Task: estimate the r²SCAN result for Cs3Pb2(CO3)3I [C2/m].
Answer: F_vib(50 K) 77 meV atom⁻¹, F_vib(100 K) 71 meV atom⁻¹, F_vib(200 K) 50 meV atom⁻¹, F_vib(298 K) 22 meV atom⁻¹, F_vib(600 K) -100 meV atom⁻¹ and F_vib(1000 K) -314 meV atom⁻¹